Q: What does HSE06+D3 give for Ge3As2Se6 in R-3m?
A: The net magnetization is 0.00 μ_B/atom.

Task: estimate the r2SCAN meta-GGA result for rhombohedral U2Al3Si in #166.
Answer: net magnetization 0.00 μ_B/atom

Task: estimate the r2SCAN meta-GGA result for tetragonal Pd7InSi2 in #139.
Answer: net magnetization 0.00 μ_B/atom

Q: What does r2SCAN+rVV10 give for trigonal InSb2Se3 in #164?
A: The net magnetization is 0.00 μ_B/atom.